When thermal ALD of Rh on Rh(111) from [RhCl(CO)2]2, then AlH3(N(CH3)3) (doses: 10 Pa for 2 s then 100 Pa for 10 s, with 5 s purges) is calculated with a mean-field microkinetic model on RPBE//rev-vdW-DF2 (worse than guessing on published processes) (remark: this model missed its lab check; the model has no sink for the precursor's carbon, so any that stays limits growth; some by-products' volatility is assumed; saturation is unsure, as dense layers rebuild the surface; self-limited growth, with solid RhAl favoured), the net Rh growth per cycle at 100 °C is 3.8 atoms/nm².